{"formula": "a-SiO2 (4.1 OH/nm²)", "case": "etch step (*O)SiCl3 + HCl(g) → *OH + SiCl4(g) (HCl breaking the last Si-O back bond; once the site has reacted with 2 HCl), Si site with initial bond lengths Si-O 1.61 Å and Si-Cl 2.01, 2.03, 2.04 Å, breaking the 1.61 Å bond, 1.45 nm² cell", "xc": "rev-vdW-DF2//r2SCAN+rVV10", "remark": "not checked against measurements; one patch of a glass that a learned potential made; one site of one small amorphous model; the surface is metastable, as it has a lower form", "adsorption energy before reaction (negative if bound) [eV]": -0.27, "reaction energy (from the separated reactants to the separated products) [eV]": 0.19}